formula  space group  case  method  remark  result
wurtzite GaN  P63mc  Ca on Ga's site next to Cd on Ga's site, charge +1, spin 3/2, about C1 symmetry, nucleus: Ga with 4 N at 1.92 to 1.96 Å, 1.96 Å from the atom with the most spin, the higher in isotropic coupling's size of 2 such  DFT-HSE06  a state with opposed spins is lower; the ground state is unsure  ⁶⁹Ga quadrupole coupling constant 21.9 MHz; η$_{Q}$ 0.39; Voronoi spin population of the atom -0.008 electrons; atomic s spin population ρ$_{s}$ (PAW sphere) -0.006 electrons; spin-up minus spin-down p occupation in the atom's PAW sphere -0.011 electrons; integrated d spin density inside the atomic PAW sphere 0.008 electrons
beta-gallia  #12  ($\mathrm{Zn_{Ga}}$–$\mathrm{Li_{Ga}}$) defect complex, charge 0, spin 1/2, on the Ga site with 4 O at a mean 1.84 Å and the Ga site with 4 O at a mean 1.84 Å, about C1 symmetry, nucleus: Ga with 6 O at 1.94 to 2.09 Å, 1.98 Å from the atom with the most spin  PBEsol on HSE06 geometries  -  ⁶⁹Ga quadrupole coupling constant 12.0 MHz; Voronoi spin population of the atom -0.003 electrons